First-principles data

Crystal & Space group & Functional & Remark & Bulk elastic modulus [GPa] \\
\hline
Ge₆Nb₂W & C222 & PET-OMAD-S (machine-learned potential) & - & 158 \\
CuGe₄La₂Pt & Amm2 & DFT-PBEsol & - & 100 \\
Cd₄O₂Rb₄S₃Se & P1 & MACE-MPA-0 (machine-learned potential) & - & 22 \\
NbTaVW & F4̄3m & DFT-PBEsol & - & 224 \\
InGaSe3 & Cc & DFT-PBEsol & - & 29 \\
Co₅Cu₂O₂Pd & I4/mmm & SevenNet-0 (machine-learned potential) & doubtful: it relaxed to a cell whose proportions differ from the given one's by over 8% & 559 \\
Hf₂O₈SiSn & Imm2 & DFT-PBEsol & - & 221 \\
ZrVSb & I4/mmm & DFT-PBEsol & - & 138 \\
CoIr₄ & I4/m & DFT-PBEsol & - & 340 \\
In₄Pd₅Zr & P4/mmm & PET-OMat-S (machine-learned potential) & - & 100 \\
AgCuIn₂S₄ & I4̄2m & PET-OMat-S (machine-learned potential) & - & 59 \\
Ag₃PdSi₄Zn₂ & C2 & DFT-r2SCAN & - & 98 \\
AlGa₂Pd₂ & P3̄m1 & DFT-PBEsol & - & 133 \\
AsBa₂BiHg & Cmc2₁ & DFT-r2SCAN & - & 34 \\
Co2NbGe2 & I4/mmm & DFT-PBEsol & - & 198 \\
Ga₅N₃S₂Se & Pmm2 & PET-OMAD-S (machine-learned potential) & - & 98 \\
As₄Ba₄Bi₃Pd₈Sb & Amm2 & PET-OMat-S (machine-learned potential) & - & 63 \\
AgAuCl₆Fr₂ & I4/mmm & DFT-PBEsol & - & 17 \\
AgLa₂Si₂ & C2/m & PET-OMAD-S (machine-learned potential) & - & 67 \\
Si₃Yb₅ & P6₃/mcm & PET-OMat-S (machine-learned potential) & - & 79 \\
FeBi2HfO6 & P21/c & PET-OMat-S (machine-learned potential) & - & 130 \\
BFeY & P4/nmm & DFT-PBEsol & - & 73 \\
Ag₃As₂CsRb₂ & R3̄m & DFT-r2SCAN & - & 24 \\
Cd₂CuInS₄ & I4̄2m & DFT-PBEsol & - & 69 \\